With r2SCAN meta-GGA, we obtain for Gd2FeCoSi2 (P-4m2, #115) an imaginary part of the interband dielectric function at 0.5 eV of 39, an imaginary part of the interband dielectric function at 0.75 eV of 29, an imaginary part of the interband dielectric function at 1 eV of 25, an imaginary part of the interband dielectric function at 1.25 eV of 24, an imaginary part of the interband dielectric function at 1.5 eV of 17 and an imaginary part of the interband dielectric function at 2 eV of 13.